First-principles data

Ge(100)-(2×1):H,OH (one of each per dimer, OH at the same end of every dimer in a row), band of the Ge-O stretch of O bonded to Ge and Hf (mixed with the Hf-O stretch of O bonded to Ge and Hf; the lower in wavenumber of 2 such; one mode per cell) at the reacting site after the step O-H* + Hf(NMe2)4 → O-Hf(NMe2)3* + HNMe2, 1.3 nm² cell by r2SCAN+rVV10 (remark: not checked against measurements; the product may have lower forms) → infrared intensity (per cell, field normal to the surface) 4.0 km/mol
tantalum nitride in #189, ε-phase structure, in shear on (01-10) along [2-1-10], other stresses relaxed by DFT-r2SCAN → shortest Ta-N distance (among the unstrained crystal's neighbours, at the highest stress) 2.01 Å, longest Ta-N distance (among the unstrained crystal's neighbours, at the highest stress) 2.28 Å
amorphous InGaZnO_x (In/Ga/Zn molar ratio 1/4/1), O atom (bonded to 1 In and 3 Ga; 3.68 Å from the defect) at interstitial H (charge +1; as a hydroxyl; nearest metals Ga at 2.4 Å, In at 2.8 Å, Ga at 2.8 Å, Ga at 3.0 Å and In at 3.1 Å) by LAK on r2SCAN geometries (remark: such values missed their lab check; a learned potential made the glass) → quadrupole coupling C_Q of ¹⁷O 3.18 MHz
rhodium silicide in #62, Li at the Si position (Li_{Si}) by DFT-r2SCAN → Bader charge of Li 0.84 e, magnetic moment of Li 0 μB, relaxation volume -0.5 Å³, shortest Li-Rh distance 2.46 Å, shortest Li-Si distance 2.63 Å
cyclo[CCCH₂CH₂CCCH₂CH₂]_ad + O_ad → cyclo[CCCH₂CH₂CCCH₂CH]_ad + OH_ad on the (100) surface of Ir by optB88-vdW//rev-vdW-DF2 (remark: not checked against measurements) → reaction energy (each species adsorbed separately) -0.14 eV
amorphous InGaZnO4 (cooled at 270 K/ps), O atom (neighbours Ga at 1.86 Å (which has 4 O), Zn at 1.96 Å (5 O), In at 2.22 Å (6 O), In at 2.30 Å (5 O); 1.55 Å from the defect) at an O vacancy (charge +2; the missing O was bonded to 3 In and 1 Zn; nearest metals In at 1.8 Å, Zn at 2.2 Å, In at 2.4 Å, In at 2.6 Å and Zn at 3.3 Å), 1 eV broadening, energy scale calibrated to ZnO's measured peak by r2SCAN with a full core hole (remark: such values missed their lab check; a learned potential made the glass; includes a lasting rearrangement of the glass) → onset of the O K-edge absorption (where the cross-section reaches 0.25 Mb) 532.22 eV, centroid of the O K-edge absorption (over 528 to 548 eV) 538.61 eV, peak energy of the O K-edge absorption (1st of 2 peaks) 534.2 eV, peak energy of the O K-edge absorption (2nd of 2 peaks) 543.3 eV
MeCp adsorbed on Hf/N-terminated HfN(100) by rev-vdW-DF2 → shortest bond from adsorbate C to surface Hf 2.77 Å, longest C-C bond length within the adsorbate 1.50 Å
rhenium in #194, Ge impurity by optB86b-vdW on r2SCAN geometries (remark: the same calculation in r2SCAN missed its lab check on differences between solutes) → equilibrium activation energy of diffusion by vacancies, from its most stable site 4.67 eV
amorphous Ga-Zn oxide (Ga:Zn = 2:1), O atom (bonded to 1 Ga and 2 Zn; 3.19 Å from the defect) at an O vacancy (charge 0; the missing O was bonded to 3 Ga; nearest metals Ga at 1.3 Å, Ga at 1.8 Å, Ga at 2.9 Å, Zn at 3.4 Å and Ga at 3.5 Å) by DFT-r2SCAN (remark: such values missed their lab check; a learned potential made the glass; includes a lasting rearrangement of the glass) → quadrupole coupling C_Q of ¹⁷O 3.93 MHz, field-gradient asymmetry η 0.74
aluminum nitride, Ge–vacancy defect pair (Ge_{Al}–V_{Al}), charge 0, spin 1, about C1 symmetry, nucleus: Al with 4 N at 1.87 to 1.92 Å, 4.59 Å from the atom with the most spin by r2SCAN on HSE06 geometries → quadrupole coupling eQVzz/h of ²⁷Al 5.90 MHz, net spin on the atom (in its Voronoi cell) -0.005 electrons
zinc-blende AlAs in F-43m, Si on Al's site next to Te on As's site, charge 0, atom: Si with 3 As at 2.41 Å and 3 Al at 2.93 to 2.94 Å, part of the defect by r2SCAN ΔSCF (remark: such values missed their lab check; one k-point can split like atoms by about 0.3 eV; the frozen core may make Si's shifts 10 to 20% too large; less sure, as charge may have moved towards the hole) → core-level Si 2p binding-energy shift (relative to Si on Al's site at charge +1) -1.62 eV, final-state (screening) part of the Si 2p shift (relative to Si on Al's site at charge +1) -0.05 eV
reaction Al(Me-amd)* → Al* + Me-amd* on Al/Cu-terminated θ-CuAl2(101), Me-amd: N,N'-dimethylacetamidinate by optB88-vdW//rev-vdW-DF2 (remark: this method puts whole depositions too far uphill) → reaction energy (each species adsorbed separately) 0.16 eV
dinickel silicide in #62, Br in an interstitial position (Brᵢ), another low site, Br takes a site of Si and pushes that atom out, Br next to 10 Ni and 1 Si, one Si atom moved from its own site to a site of Ni, host Ni displaced off the lattice sites, 0.19 Å from the nearest ideal Si site by DFT-r2SCAN (remark: not checked against measurements; the whole cell distorts with the interstitial, so it may depend much on the cell's size; the small cell strains the interstitial, raising its energy) → relative energy (above r2SCAN's most stable site, which has Br next to 9 Ni and 1 Si, host Si/Ni displaced off the lattice sites; without zero-point energy) 0.07 eV
2-atom W cluster on bare C54 TiSi₂, (001) face, lowest flat-lying form by r2SCAN+rVV10 (remark: the thin slab distorts; the surface is metastable, as it has a lower form) → shortest W-W distance within the cluster 2.44 Å, shortest distance to a surface Si atom 2.36 Å, net Bader charge on the cluster -0.91 e, net Hirshfeld spin moment on the cluster 0.2 μB, adhesion energy against the free cluster frozen in this shape (positive if bound) 8.41 eV
the product complex of the gas-phase ligand exchange MoF5 + BCl3 → MoClF4 + BCl2F, doublet by ωB97X-D3(BJ) → B-F distance (bond that the reaction forms) 1.36 Å, B-F Mayer bond order (bond that the reaction forms) 1.00
rearranged form of amorphous Si3N4 with F and NH, one impact of a neutral 50 eV Ar atom, incident along the normal, on a line that passes 0.33 Å from H 1.0 Å below the top and 0.78 Å from N 1.8 Å below the top, slab at 0 K, depths below the host's highest atom, negative above it by r2SCAN molecular dynamics (remark: the slab is thin for this impact; one trajectory, not a mean; a learned potential made the glass) → depth of the projectile (at 0.8 fs) -1.97 Å, depth of the projectile (at 5 fs) -1.32 Å, depth of the projectile (at 9.2 fs) -0.67 Å, depth of the projectile (at 13.5 fs) -0.02 Å, depth of the projectile (at 16.9 fs) 0.43 Å, depth of the projectile (at 18.4 fs) 0.61 Å